(110)-oriented Sc3Rh2Au2 surface in I4/mmm by r2SCAN -> E_vac − EF 4.1 eV
Ni4GeSi in Pmn21, (120) surface, no spin by r2SCAN -> E_vac − EF 5.0 eV
Ba2TiTaO6 in Fm-3m, (211) surface by r2SCAN -> E_vac − EF 2.5 eV
(001)-oriented Zr2Ru5Ga2 surface in Cmcm by r2SCAN -> E_vac − EF 4.3 eV
(116)-oriented CoPd7 surface in I4/mmm by RPBE -> E_vac − EF 4.8 eV
(114)-oriented TiV2Tc2 surface in I4/mmm by r2SCAN -> E_vac − EF 3.9 eV
(20-3)-oriented Sb8Te surface in C2/m by r²SCAN+rVV10 -> E_vac − EF 4.3 eV
(10-1)-oriented Nb2Se3 surface in P2_1/m by r2SCAN -> E_vac − EF 4.8 eV
(010)-oriented B33 HfPt surface in Cmcm by r2SCAN -> E_vac − EF 4.1 eV
(116)-oriented CaCoNiSi2 surface in I-4m2 by r2SCAN -> E_vac − EF 3.8 eV
Mn4AlB4 in Immm, (121) surface by r2SCAN -> E_vac − EF 4.8 eV
(10-10)-oriented ζ′-Ag2Ga surface by r2SCAN -> E_vac − EF 4.5 eV
(11-20)-oriented CrB2 surface in R-3m by r2SCAN -> E_vac − EF 3.2 eV; vs experimental value: CrB2 (P6/mmm): work function = 3.18 eV
Sr2SnO in Cmcm, (110) surface by r2SCAN -> E_vac − EF 2.4 eV
(0001)-oriented Zr24O7N20 surface in P-31m by r2SCAN -> E_vac − EF 4.4 eV
(511)-oriented Mg9Be surface in Pmmn by r2SCAN -> E_vac − EF 3.8 eV
(10-12)-oriented YZr2 surface in P6/mmm by r2SCAN -> E_vac − EF 3.2 eV
(210)-oriented Hf4CuAu3 surface in Pmm2 by PBEsol -> E_vac − EF 4.0 eV
(110)-oriented LiMgPtAl surface in F-43m by r2SCAN -> E_vac − EF 4.1 eV
(210)-oriented W3Al surface in Pm-3n by r2SCAN -> E_vac − EF 4.6 eV
(20-1)-oriented Ta2Au6Al surface in C2/m by r2SCAN -> E_vac − EF 5.0 eV
(103)-oriented ZrMnAl surface in Imma by r2SCAN -> E_vac − EF 4.0 eV
(100)-oriented TiIrGe surface in Pnma by r2SCAN -> E_vac − EF 3.6 eV
(100)-oriented CaGa4 surface in I4/mmm by r2SCAN -> E_vac − EF 4.0 eV
(11-28)-oriented HfWC2 surface in P6_3/mmc by r2SCAN -> E_vac − EF 3.8 eV
HfMnAs2 in P-3m1, (01-13) surface by r2SCAN -> E_vac − EF 4.3 eV
(221)-oriented TiIrPt2 surface in P4/mmm by r2SCAN -> E_vac − EF 4.9 eV
(221)-oriented LiPtZn2 surface in Fm-3m by r²SCAN+rVV10 -> E_vac − EF 3.9 eV
(10-14)-oriented LaHfN2 surface in R-3m by r2SCAN -> E_vac − EF 1.7 eV
(10-14)-oriented Th2GeC surface in R-3m by r²SCAN+rVV10 -> E_vac − EF 3.7 eV
(001)-oriented ScIr2Si2 surface in I4/mmm by r2SCAN -> E_vac − EF 3.2 eV
(111)-oriented KPtGa6 surface in P4/mmm by r2SCAN -> E_vac − EF 3.2 eV